CaNi3O4 (Pm-3n)
functional: DFT (PBEsol)
D(E) averaged from about 0.4 eV below to about 0.4 eV above E_F: 0.385 states/eV per atom